Compound & System & Functional & Remark & Result \\
\hline
the reaction Al(N(CH3)2)(CH3O)* → Al(N(CH3)2)* + CH3O* on Al-terminated Al3Ta(110) & - & harmonic transition-state theory on optB88-vdW//rev-vdW-DF2 & the same calculation in rev-vdW-DF2 missed its lab check on barriers & log10 of the forward rate constant in s⁻¹ (200 °C) 6.2; log10 of the forward rate constant in s⁻¹ (300 °C) 7.3; log10 of the forward rate constant in s⁻¹ (400 °C) 8.0; log10 of the backward rate constant in s⁻¹ (300 °C, per site at unit coverages) 11.9 \\
rubidium–cadmium neutral-atom pair in isolation & lowest electronic state found, head-on collision, by centre-of-mass energy & scalar-relativistic CCSD(T) & not checked against measurements & distance of closest approach (at 1000 eV) 0.678 Å; distance of closest approach (at 3000 eV) 0.4773 Å \\